First-principles data

According to LAK on r2SCAN geometries, an O atom (bonded to 2 Ga and 1 Zn at 1.81 to 1.97 Å) in a-InGaZnO4 obtained at a quenching rate of 270 K ps⁻¹ (melt-quench model no. 8, without defects) (remark: such values missed their lab check; a learned potential made the glass) has a quadrupole coupling C_Q of ¹⁷O of 4.78 MHz.